{"formula": "Ti₄C₃N", "sg": "Pm3̄m", "case": "neutral O interstitial defect, vs. pure elements, 32 atoms/cell", "xc": "PBEsol", "formation energy E_f [eV]": 2.05}
{"formula": "CoNiSi", "sg": "F-43m", "case": "neutral Ni-on-Co antisite, 24-atom cell, from the pure elements", "xc": "PW91", "remark": "doubtful: it includes the strain energy of another functional's geometry", "formation energy E_f [eV]": -0.44}
{"formula": "Pb₄SnS₅", "sg": "Immm", "case": "neutral Pb vacancy (site 2 of 2), vs. pure elements, 30 atoms/cell", "xc": "TPSS", "remark": "doubtful: it includes the strain energy of another functional's geometry", "formation energy E_f [eV]": 1.54}
{"formula": "Ge3Si", "sg": "P3m1", "case": "neutral Ge vacancy (next to 3 Ge and 1 Si), 36-atom cell, Ge-rich", "xc": "PET-OMat-S (machine-learned potential)", "formation energy E_f [eV]": 2.62}
{"formula": "Ge₃Si₃N₈", "sg": "R3", "case": "neutral N vacancy (next to 3 Ge), vs. pure elements, 28 atoms/cell", "xc": "PBEsol", "remark": "doubtful", "formation energy E_f [eV]": 2.67}
{"formula": "Ga₃P₂As", "sg": "P3m1", "case": "neutral Ga vacancy (next to 1 As and 3 P), vs. pure elements, 24 atoms/cell", "xc": "revPBE", "remark": "doubtful: it includes the strain energy of another functional's geometry", "formation energy E_f [eV]": 3.18}
{"formula": "alpha-Ge₃N₄", "case": "neutral N vacancy (site 4 of 4), 28-atom simulation cell, Ge-rich chemical potentials", "xc": "r²SCAN", "formation energy E_f [eV]": 3.02}
{"formula": "In₂GeSiO₇", "sg": "Cm", "case": "neutral Li interstitial defect, vs. pure elements, 33 atoms/cell", "xc": "PBEsol", "formation energy E_f [eV]": -0.68}
{"formula": "BiSbTe₃", "case": "neutral Sb on the Te site (next to 3 Bi and 3 Sb) in a sheet, vs. pure elements, 20 atoms/cell", "xc": "PET-MAD-S 1.6 (machine-learned potential)", "formation energy E_f [eV]": 1.23}
{"formula": "Sn₃N₄", "sg": "P31c", "case": "neutral N vacancy (site 1 of 4), 28-atom simulation cell, Sn-rich chemical potentials", "xc": "PET-OMat-S (machine-learned potential)", "formation energy E_f [eV]": 1.42}
{"formula": "antifluorite Mg2Sn", "sg": "Fm-3m", "case": "neutral Mg vacancy, 24-atom cell, Sn-rich", "xc": "PET-OMat-S (machine-learned potential)", "formation energy E_f [eV]": 0.82}
{"formula": "AlCu", "sg": "P1̄", "case": "neutral Al vacancy (next to 6 Al and 6 Cu), 30-atom simulation cell, Al-rich chemical potentials", "xc": "PBEsol", "remark": "doubtful: it includes the strain energy of another functional's geometry", "formation energy E_f [eV]": 1.51}